Computed values

When interstitial Rh in amorphous GeSe (q = -1, midgap Fermi level, mean over the most stable site in each supercell) is calculated with r²SCAN+rVV10 on r²SCAN geometries (remark: not checked against measurements; a learned potential made the glass; charge or spin leaves the guest in some cells), the solution energy (against bulk Rh) is -0.85 eV and the solution energy (against a free Rh atom) is -6.64 eV.

We ran RPBE//rev-vdW-DF2 on a SiH$_{2}$Cl$_{2}$ adsorbate on Si-terminated TaSi$_{2}$(10-12) bearing 15.7 F atoms nm⁻² (A = 1.53 nm²) (remark: the same calculation in rev-vdW-DF2 missed its lab check on clean surfaces; the surface itself rearranges; the layer rearranges into a lower form than its reference; it may split as it lands; the search may have missed a lower arrangement of the layer; may include a further rebuilding of the surface) and found that its adsorption energy (negative if bound) is 0.17 eV.

When a surface Ir atom (bonded to O and 9 Ir, and to Cl of the adsorbate; 1.1 Å below the adsorbate-free surface's top heavy atom) beside intact adsorbed MoOCl4 on Ir(111) with one fcc-bound O atom per four top-layer Ir atoms (2×2 periodicity) (surface concentration Γ = 0.98 nm⁻²) is calculated with r²SCAN+rVV10 (remark: at best metastable, as a reacted form is lower), the bond length Ir-O is 2.05 Å, the shortest bond length Ir-Ir is 2.60 Å, the longest bond length Ir-Ir is 2.90 Å and the bond length Ir-Cl (to the adsorbate) is 2.41 Å.

We ran RPBE//rev-vdW-DF2 on H$_{2}$ on CO-precovered Ru(0001) (5.9 CO/nm²) (A = 1.02 nm²) (remark: the same calculation in rev-vdW-DF2 missed its lab check on clean surfaces; it may split as it lands) and found that its change in adsorption energy from the clean surface (positive if weaker) is 0.20 eV.

When the calcium–lithium complex ($\mathrm{Ca_{Al}}$–$\mathrm{Li_{Al}}$) in wurtzite aluminum nitride (lowest-energy configuration for each charge state) is calculated with HSE06 (remark: not checked against measurements), the change in formation energy at a hydrostatic volume change of -1.5% (charge 0) is 272 meV, the change in formation energy at a hydrostatic volume change of +1.5% (charge 0) is -280 meV, the change in formation energy at -2% biaxial strain in the (001) plane (charge 0) is 403 meV, the change in formation energy at +2% biaxial strain in the (001) plane (charge 0) is -566 meV, the change in formation energy at -1% strain under uniaxial stress along [100] in the most favourable orientation (charge 0) is -42 meV and the change in formation energy at +1% strain under uniaxial stress along [100] in the most favourable orientation (charge 0) is -164 meV.

When the carbon–hydrogen complex ($\mathrm{C_{i}}$–$\mathrm{H_{i}}$) in 4H-silicon carbide (μ$_{tot}$(q = 0) = 1 μB, μ$_{tot}$(q = -1) = 0 μB, q = -1 in a metastable atomic configuration) is calculated with HISS (remark: such values missed their lab check), the emission width at 0 K (hole capture at charge -1) is 0.45 eV.

We ran r2SCAN on (10-10) cleavage of Al$_{3}$Ni$_{2}$ (P-3m1) (D513, cleavage plane at d = 1.16 Å, terminations Al and Ni+Al) (remark: not checked against measurements) and found that its relaxed work of separation (both faces together, in the 1×1 cell) is 3.99 J/m², its rigid work of separation (both faces together, unrelaxed) is 4.26 J/m², its peak traction (in rigid separation) is 26.2 GPa, its opening at the peak traction is 0.6 Å and its rigid work of separation per broken bond is 0.52 eV.

When the carbon–titanium complex ($\mathrm{C_{O}}$–$\mathrm{Ti_{In}}$) in cubic indium(III) oxide (charge +2, spin 1/2, on the In site with 6 O at a mean 2.19 Å, about C1 symmetry, nucleus: O with 1 C at 1.37 Å and 1 Ti at 2.00 Å, 1.37 Å from the atom with the most spin) is calculated with r²SCAN on HSE06 geometries (remark: in a test radical the isotropic part was over 25% off the all-electron value), the isotropic ¹⁷O hyperfine coupling a is -32.5 MHz and the axial ¹⁷O hyperfine coupling b (A∥ = a + 2b) is -28.1 MHz.

We ran HSE06 on extra O atom at an interstitial site near the amorphous HfO$_{2}$/amorphous SiO$_{2}$ interface (defect bonded to 1 Hf and 1 Si at q = 0 and to 2 Hf and 1 Si at q = -2, located in amorphous HfO$_{2}$ 2.1 Å from interface 2) (remark: one site in one model; the defect moves or rebonds away from this site) and found that its net spin moment (charge state 0) is 0.00 μB, its length of the O atom's shortest bond, to Si (charge state 0) is 1.624 Å and its intrinsic atomic orbital (IAO) charge of the O atom (charge state 0) is -0.82 e.

When a C atom (in C9H17N2Zr; bonded to 3 H and N; one of 4 alike) of reacted ZrCp(NMe2)3 (split into C9H17FN2Zr (with F from the slab, on F) and C2H6N (on Si)) on Si(100)-(2×1), with one F on each dimer atom (coverage 0.85 per nm²) is calculated with PBEsol ΔSCF on r²SCAN+rVV10 geometries (remark: not checked against measurements; other products may be lower), the core-level C 1s binding-energy shift (relative to C bonded to 3 H and N in gaseous ZrCp(NMe2)3) is 0.37 eV.

We ran PBEsol on a free-standing 1.74 nm diameter [110] nanowire of CoAl (Pm-3m) (84 atoms per repeat, as Al42Co42) and found that its largest atomic magnetic moment is 1.31 μB, its lowest atomic magnetic moment (negative if opposed to the largest) is -1.12 μB and its net sum of the atomic magnetic moments (per 84-atom cell) is 6.13 μB.

When W_Si at the (211) twin boundary in C11b MoSi$_{2}$ (one solute per 0.85 nm² of GB, occupying the Si site that is most compressed) is calculated with r2SCAN (remark: not checked against measurements), the segregation energy from a substitutional site in bulk MoSi2 (negative if bound) is -1.59 eV.

We ran r2SCAN on missing O atom with 2 H atoms added, near the boundary of amorphous ZrO$_{2}$ on amorphous SiO$_{2}$ (0.3 Å into the a-ZrO$_{2}$ from interface 1) (remark: one site in one model; the passivant doesn't stay bonded at the defect; this method missed its lab check) and found that its O-H bond length (charge state +4) is 0.964 Å, its harmonic O-H stretch wavenumber (charge state +4) is 3785 cm-1, its anharmonic O-H stretch wavenumber (charge state +4) is 3619 cm-1, its harmonic O-D stretch wavenumber (charge state +4) is 2755 cm-1 and its anharmonic O-D stretch wavenumber (charge state +4) is 2667 cm-1.

We ran r2SCAN on a Ga atom (bonded to 4 O; 3.51 Å from the defect) at interstitial H (charge -1; as a hydroxyl; nearest metals Zn at 2.4 Å, Zn at 2.4 Å, Zn at 2.4 Å, Zn at 2.7 Å and Ga at 2.9 Å) in amorphous ternary oxide containing gallium and zinc in a mole ratio of 1 to 2 (remark: such values missed their lab check; a learned potential made the glass; it may ionize in a larger cell; metals trap two of the electrons, and in HSE06 such forms are almost never as stable as charge +1; includes a lasting rearrangement of the glass) and found that its quadrupole coupling C_Q of ⁷¹Ga is 15.6 MHz and its field-gradient asymmetry η is 0.87.

When Re solute in molybdenum monocarbide (MoC) (P-6m2) (chemical potentials bounded by the elemental phases or spontaneous vacancy formation, competing compounds not considered) is calculated with r2SCAN (remark: this method missed its lab check; this route is in doubt), the equilibrium activation energy of diffusion by Mo vacancies, from its most stable site (Mo-rich) is 9.24 eV and the equilibrium activation energy of diffusion by Mo vacancies, from its most stable site (C-rich) is 8.81 eV.

When Al on Y's site next to a vacancy of O in cubic Y2O3 (Ia-3) (charge +1, spin 1/2, on the Y site with 6 O at a mean 2.28 Å, about C1 symmetry, nucleus: O with 4 Y at 2.21 to 2.35 Å, 2.21 Å from the atom with the most spin) is calculated with PBEsol on HSE06 geometries, the isotropic ¹⁷O hyperfine coupling a is -17.8 MHz, the axial ¹⁷O hyperfine coupling b (A∥ = a + 2b) is -4.01 MHz and the net spin on the atom (in its Voronoi cell) is 0.065 electrons.